Computed values

wurtzite aluminium nitride, substitutional hafnium on the aluminum site paired with substitutional germanium on the aluminum site, charge +1, spin 1/2, about C1 symmetry, nucleus: N with 2 Al at 1.87 to 1.88 Å, 1 Ge at 1.94 Å and 1 Hf at 2.05 Å, 1.94 Å from the atom with the most spin by HSE06 hybrid DFT (remark: this charge is never the stable one; the sign means little, as η is near 1) => quadrupole coupling eQVzz/h of ¹⁴N 1.72 MHz, field-gradient asymmetry η 0.96